| Formula | Symmetry | System | Functional | Remark | Substitutional energy [eV] |
|---|---|---|---|---|---|
| Hf6IrSb2 | No. 157 | lead replacing antimony (Pb_Sb), substituted fraction x = 1/6 | TM | doubtful: it includes the strain energy of another functional's geometry | 1.55 |
| Cu3Ge4InSr2 | No. 115 | mercury replacing indium (Hg_In), substituted fraction x = 1/4 | BEEF-vdW | doubtful: it includes the strain energy of another functional's geometry | 0.58 |
| B8 AlAs | - | germanium replacing aluminum (Ge_Al), substituted fraction x = 1/24 | AM05 | doubtful: it includes the strain energy of another functional's geometry | 0.91 |
| Ba3O5Si | No. 215 | antimony replacing silicon (Sb_Si), substituted fraction x = 1/4 | DFT-LDA | doubtful: it includes the strain energy of another functional's geometry | 6.78 |
| monoclinic Nb6C5 | C2/m | Na substituting for Nb (site 1 of 2), 1 in 18 | MACE-MPA-0 (machine-learned potential) | - | 3.75 |
| VPt3 | Pm-3m | Nb substituting for Pt, 1 in 24 | GGA-PBEsol | - | -0.26 |
| AlInZr2 | No. 123 | silicon replacing aluminum (Si_Al), substituted fraction x = 1/8 | PET-MAD-S 1.6 (machine-learned potential) | - | -0.23 |
| zinc-blende gallium(III) arsenide | - | Br-on-As substitution, 1/27 substitution | HSE | doubtful: it includes the strain energy of another functional's geometry | 2.19 |